Calculated properties

wurtzite InN in P63mc (+0.75% uniaxial strain along [1-100]) was studied in PBEsol, where its energy relative to the unstrained cell equals 0.348 meV/atom and its uniaxial stress, positive in tension equals 1.135 GPa.

Within MACE-MPA-0 (machine-learned potential), Pb2ZrTiO6 in Pmm2, No. 25 ((001) in-plane biaxial strain of +1%, no out-of-plane cell relaxation) (remark: doubtful: it relaxed to a cell whose proportions differ from the given one's by over 8%) is found to have an energy relative to the unstrained cell of 2.283 meV/atom and a mean in-plane stress, positive in tension of 2.433 GPa.

GeSi3 in R3m, No. 160 (uniaxial strain ε = -2.4% along [0001]) was studied in Tersoff (force field), where its energy relative to the unstrained cell equals 6.213 meV/atom and its uniaxial stress, positive in tension equals -4.024 GPa.

Hg5Se4Te in I-4m2, No. 119 (uniaxial ε_[100] = +1.5%, ε⊥ = 0) was studied in MACE-MPA-0 (machine-learned potential), where its energy relative to the unstrained cell equals 1.439 meV/atom and its uniaxial stress, positive in tension equals 0.950 GPa.

HfTiC2 in Pmmn, No. 59 ((010) in-plane biaxial strain of +1.5%) was studied in SevenNet-l3i5 (machine-learned potential), where its energy relative to the unstrained cell equals 8.874 meV/atom and its mean in-plane stress, positive in tension equals 8.023 GPa.

GeSi2O6 in C2, No. 5 ((001) in-plane biaxial strain of +2.4%) was studied in PBE, where its energy relative to the unstrained cell equals 3.049 meV/atom and its mean in-plane stress, positive in tension equals 1.711 GPa.

SnGe in C2/m, No. 12 ((001) in-plane biaxial strain of +2.25%) was studied in PET-OMAD-S (machine-learned potential), where its energy relative to the unstrained cell equals 6.896 meV/atom and its mean in-plane stress, positive in tension equals 2.096 GPa.

Within MEAM (force field), Co3Mn in Pm-3m (+1% biaxial strain in the (001) plane, other dimensions held) is found to have an energy relative to the unstrained cell of 2.811 meV/atom and a mean in-plane stress, positive in tension of 3.939 GPa.

Within rSCAN, Al4PAs2Sb in Pmm2, No. 25 (uniaxial ε_[100] = +2.4%, ε⊥ = 0) is found to have an energy relative to the unstrained cell of 5.617 meV/atom and a uniaxial stress, positive in tension of 3.124 GPa.

CdHgSTe in P3m1 (+1% uniaxial strain along [0001]) was studied in PBE+D3(BJ), where its energy relative to the unstrained cell equals 0.539 meV/atom and its uniaxial stress, positive in tension equals 0.585 GPa.

Within MACE-MPA-0 (machine-learned potential), AgAl in R-3m (-3% uniaxial strain along [1-100]) is found to have an energy relative to the unstrained cell of 2.880 meV/atom and a uniaxial stress, positive in tension of -1.901 GPa.

MgCd3Zn2Te6 in P3m1, No. 156 ((0001) in-plane biaxial strain of -2%) was studied in SevenNet-l3i5+D3(BJ) (machine-learned potential), where its energy relative to the unstrained cell equals 5.965 meV/atom and its mean in-plane stress, positive in tension equals -1.513 GPa.

Within LDA, Ba2ZrTiO6 in P4mm (+2% uniaxial strain along [100], other dimensions held) is found to have an energy relative to the unstrained cell of 5.206 meV/atom and a uniaxial stress, positive in tension of 6.155 GPa.

Within PET-OMAD-S (machine-learned potential), InGaAl2N4 in P3m1 (-0.5% uniaxial strain along [1-100]) is found to have an energy relative to the unstrained cell of 0.235 meV/atom and a uniaxial stress, positive in tension of -1.221 GPa.

Within PBE+D3(BJ), In2Ga2Se3Te in P3m1, No. 156 ((0001) in-plane biaxial strain of -0.8%) is found to have an energy relative to the unstrained cell of 1.071 meV/atom and a mean in-plane stress, positive in tension of -0.687 GPa.

Zn3InGaO6 in R3m, No. 160 (uniaxial strain ε = +3% along [0001]) was studied in MACE-MPA-0 (machine-learned potential), where its energy relative to the unstrained cell equals 5.731 meV/atom and its uniaxial stress, positive in tension equals 5.045 GPa.